Simulation summary

[r2SCAN+rVV10 with HSE06 band edges] MgTiO3 (01-12) on top of SrCu2O2 (100): ΔE_v (MgTiO3 relative to SrCu2O2) = -1.93 eV, ΔE_c (MgTiO3 relative to SrCu2O2) = 0.246 eV
[r2SCAN+rVV10 with HSE06 band edges] Al4C3 (0001) on top of Ge (100): ΔE_v (Al4C3 relative to Ge) = -1.35 eV, ΔE_c (Al4C3 relative to Ge) = 0.119 eV
[r2SCAN+rVV10 with HSE06 band edges] La2TiO5 (001) on top of Gd3NbO7 (100) (remark: 4f levels left out): ΔE_v (La2TiO5 relative to Gd3NbO7) = 0.572 eV, ΔE_c (La2TiO5 relative to Gd3NbO7) = 1.41 eV
[r2SCAN+rVV10 with HSE06 band edges] cubic ZnS (110) on top of Rb2CaH4 (001): ΔE_v (ZnS relative to Rb2CaH4) = -0.620 eV, ΔE_c (ZnS relative to Rb2CaH4) = -1.64 eV